Calculated properties

KLi2Ag2NBr2 [R-3m]; OFR2 (remark: doubtful: it includes the strain energy of another functional's geometry); energy of mixing from KLi4NBr2 and KAg4NBr2 in the R-3m structure: 39.64 meV/atom
KLiAg3NBr2 [R3m]; r²SCAN (remark: doubtful: the cell and its end members may not have kept one structure); energy of mixing from KLi4NBr2 and KAg4NBr2 in the R-3m structure: 18.13 meV/atom